DFT results

A V_Rh[0] center (site 1 of 4) in PtRh9Ru2 (No. 123) (48-atom simulation cell) was studied in r2SCAN meta-GGA, where its average DOS within approximately ±0.4 eV of the Fermi level equals 1.217 states/eV per atom.